Calculated properties

compound; case; theory; remark; minimum bond distance r_min(Ti–O) [angstrom]; maximum bond distance r_max(Ti–O) [angstrom]
hydroxylated (001) surface of anatase TiO2 with 4.7 terminal OH groups per nm²; "surface Ti atom (bonded to 6 O; 1.5 Å below the adsorbate-free surface's top heavy atom) beside intact adsorbed MoF6, at a coverage of 0.78/nm²"; r²SCAN+rVV10; "the real surface's full reconstruction is left out; at best metastable, as a reacted form is lower"; 1.82; 2.12